First-principles data

We ran PBE0-D3(BJ)//ωB97X-D3(BJ) on the unimolecular decomposition of PO2H(g) to P(O)H(g) and O(g) (remark: not checked against measurements) and found that its bond dissociation energy at 0 K is 5.77 eV.